formula; symmetry; system; functional; remark; result
rhombohedral CoRh(11-20) surface; R-3m; 7.9 Å film; GGA-PBE; -; "mean distance to the nearest neighbour 2.485 Å; distance between the film's outermost nuclei 6.528 Å; shortest distance between two atoms 2.400 Å"
AlB3P2As2; R3m; -; PET-OMAD-S (machine-learned potential); without LO-TO splitting; top optical phonon 744 cm-1
orthorhombic ZrHfSr2O6; Pmna; -; MACE-MPA-0 (machine-learned potential); -; energy of formation -3.48 eV/atom
monoclinic MgGe2O5; Pc; -; SevenNet-0 (machine-learned potential); -; "shear modulus (Hill average) 41.24 GPa; Young's modulus (Hill average) 105.2 GPa; Poisson's ratio (Hill average) 0.276"
rhombohedral Cd2SSe; R-3m; As at the S position, 1 in 7; PBE+D3(BJ); doubtful: it includes the strain energy of another functional's geometry; substitution energy 2.01 eV
SrCaPd2In; Cc; -; LDA; -; "density of states within about 0.4 eV of the Fermi level 0.438 states/eV per atom; energy of mixing from Sr2Pd2In and Ca2Pd2In in the C2/c structure 8.756 meV/atom"
rhombohedral W2Si3C5; R3m; B at the Si position (site 2 of 3), 1 in 12; BLYP; -; density of states within about 0.4 eV of the Fermi level 0.268 states/eV per atom
tetragonal TiZrHf2O8; P-42m; -; GGA-PBEsol; -; "density 8.151 g/cm³; mean distance to the nearest neighbour 1.989 Å; lattice constant a 5.024 Å; lattice constant c 5.037 Å; mean distance from Zr to its 8 nearest neighbours 2.202 Å; mean distance from Ti to its 8 nearest neighbours 2.201 Å"
cubic RuZrBa2O6; Fm-3m; -; GGA-PBEsol; -; "density of states within about 0.4 eV of the Fermi level 0.300 states/eV per atom; spin polarisation near the Fermi level -55.96 %; largest spin moment on one atom 1.370 μB"
rhombohedral In2S3(0001) surface; R-3c; 5.9 Å film; HSE06@PBE; -; ionization energy 6.50 eV
triclinic Ge7Si5; P1; neutral Ge monovacancy (next to 2 Ge and 2 Si), 36-atom cell, Ge-rich; SevenNet-0 (machine-learned potential); -; defect formation energy 1.81 eV
triclinic H2CuSO5; P-1; -; PBE+D3(BJ); doubtful; net moment 0.11 μB/atom
orthorhombic PtW(001) surface; Pmma; 10.0 Å film; r²SCAN; doubtful: it includes the strain energy of another functional's geometry; surface energy 2.39 J/m2
trigonal VS2; P-3m1; two-dimensional crystal, 2 layers; PW91; -; density of states within about 0.2 eV of the Fermi level 0.700 states/eV per atom
tetragonal PaSb2(100) surface; P4/nmm; 10.7 Å film; GGA-PBEsol; -; surface energy 1.20 J/m2
orthorhombic Si2CGe; Pmn2_1; -; LDA; -; density of states within about 0.4 eV of the Fermi level 0.130 states/eV per atom
rhombohedral ZnHgTe2(11-20) surface; R3m; 4.4 Å film; HSE; -; ionization energy 5.66 eV
CuAu-type PtNi(110) surface; -; 7.7 Å film; LDA; doubtful: it includes the strain energy of another functional's geometry; surface energy 2.88 J/m2
trigonal Al2Nb3Ti3C4; P3m1; Hg at the Al position (next to 6 Al and 6 Nb), 25% Hg; GGA-PBEsol; -; "lattice constant a 3.107 Å; lattice constant c 18.70 Å; mean distance from the doped site to its 12 nearest neighbours 3.062 Å; change in volume per atom 1.490 %"
trigonal Hf2CrCN2(11-20) surface; P3m1; 9.5 Å film; GGA-PBEsol; -; "mean distance to the nearest neighbour 2.059 Å; distance between the film's outermost nuclei 7.863 Å; shortest distance between two atoms 1.846 Å"
monoclinic ZnHgS2; Cm; -; r²SCAN; -; "lattice constant a 14.77 Å; lattice constant b 3.966 Å; lattice constant c 9.624 Å"
Cs4Au6S5; P31m; neutral S vacancy (3-fold site), 30-atom cell, from the pure elements; r2SCAN+D3(BJ); doubtful: it includes the strain energy of another functional's geometry; defect formation energy 1.87 eV
orthorhombic CsSi(001) surface; Cmcm; 9.7 Å film; GGA-PBEsol; -; density of states within about 0.2 eV of the Fermi level 0.657 states/eV per atom
1T-SnS2; -; two-dimensional crystal, 4 layers; r2SCAN+rVV10; -; cleavage energy 0.28 J/m2